Compound  Symmetry  System  Functional  Work function φ [eV]
hexagonal LiN2(21-30) slab  P6_3/mmc, hexagonal  -  r2SCAN+rVV10  2.70
CaPtGe  Pnma  (210) surface  r2SCAN  3.42
tetragonal AlNbPd6(112) slab  P4/mmm, tetragonal  -  r2SCAN  4.89
YMn2GeC  Cmcm  (112) surface  r2SCAN  4.10